First-principles data

Task: estimate the HSE06-D3(BJ)//r2SCAN+rVV10 result for the etch step (*O)3SiF + HF(g) + HF(g) → (*O)2SiF2 + *OH + HF(g) (HF breaking the Si-O back bond, with a second HF as the proton's relay) on α-cristobalite SiO2(101) with 4.9 F per nm² (1.63 nm² cell) (remark: not checked against measurements; a better way to the gas may need less).
Answer: energy required to desorb the volatile reaction product 0.31 eV